[r²SCAN+rVV10] low-cristobalite SiO2(101) (single-silanol coverage: 4.9 nm⁻²), band of the rock of CH3 bonded to N (mixed with the antisymmetric deformation of CH3 bonded to N; the 2nd highest in wavenumber of 4 such; one mode per cell) at the reacting site after the step O-H* + SiMe2(NMe2)2 → O-SiMe(NMe2)2* + CH4, computational cell 1.6 nm² in area (remark: such values missed their lab check in r2SCAN+rVV10; the product may have lower forms): wave number (harmonic) = 1288 cm^-1